Simulation summary

PBEsol predicts that MnFeAuAl [F-43m] has a net spin moment of 1.2 Bohr magnetons per atom. PBE predicts that LaBiAl2O6 [R32] (-0.75% biaxial strain in the (0001) plane) has a cell volume per atom of 11 Å³ per atom.